| Formula | Space group | Method | Remark | Formation enthalpy [eV/atom] |
|---|---|---|---|---|
| MoW3S2Te6 | Pm | LAK | doubtful: it includes the strain energy of another functional's geometry | -0.2 |